## hydroxylated α-cristobalite SiO<sub>2</sub>(101) (single silanols, 4.9 OH/nm²), C atom (in C4H12NSi; bonded to 3 H and C; one of 3 alike) of the adsorbed product of the step O-H* + SiH2(NHtBu)2 → O-SiH2(NHtBu)* + tBuNH2, coverage 0.61 per nm²
HSE06 ΔSCF on r²SCAN+rVV10 geometries results
remark: its lab check passed, but had no case like this; the product may have lower forms
C 1s core-level binding energy (CLBE, from the surface's pre-adsorption vacuum level, aligned to one measured peak): 290.32 eV